Q: What does DFT-r2SCAN give for a Ga atom (bonded to 4 O; 3.98 Å from the defect) at interstitial H (charge +1; as a hydroxyl; nearest metals Ga at 2.5 Å, Ga at 2.5 Å, Zn at 2.6 Å, In at 2.9 Å and In at 3.2 Å) in amorphous InGaZnO4 of low density (4.75 g/cm³) (remark: not checked against measurements; a learned potential made the glass; the structure isn't a minimum in HSE06; without the cell's charged background, about 0.2 eV higher per unit of positive charge; with the core hole its sign may differ)?
A: The initial-state Ga 1s binding-energy shift (relative to its element's mean in the defect-free film) is 0.06 eV and the initial-state Ga 1s binding-energy shift (relative to the same atom without the defect) is 0.12 eV.